First-principles data

Within rev-vdW-DF2, the reaction Al(hfac)* → Al* + hfac* on Rh(111) (hfac: hexafluoroacetylacetonate) is found to have a Al-O distance in the transition state (breaking bond) of 2.95 Å, a magnitude of the transition state's imaginary frequency (rigid slab) of 61 cm-1, a net Bader charge on the adsorbate in the transition state of 0.01 e and a zero-point correction to the forward barrier of -0.04 eV.
Within rev-vdW-DF2, the reaction Al(acac)* → Al* + acac* on Al-terminated θ-CuAl2(001) (acac: acetylacetonate) (remark: the surface itself rearranges; DFT didn't follow the whole path) is found to have a Al-O distance in the transition state (breaking bond) of 2.36 Å, a magnitude of the transition state's imaginary frequency (rigid slab) of 95 cm-1, a net Bader charge on the adsorbate in the transition state of -2.08 e and a zero-point correction to the forward barrier of -0.03 eV.
Within rev-vdW-DF2, the reaction Al(CH3CH(CH2)CH3)(CH3O)* → Al(CH3CH(CH2)CH3)* + CH3O* on Al-terminated Al3Ta(110) is found to have a Al-O distance in the transition state (breaking bond) of 2.54 Å, a magnitude of the transition state's imaginary frequency (rigid slab) of 122 cm-1, a net Bader charge on the adsorbate in the transition state of -0.72 e and a zero-point correction to the forward barrier of -0.01 eV.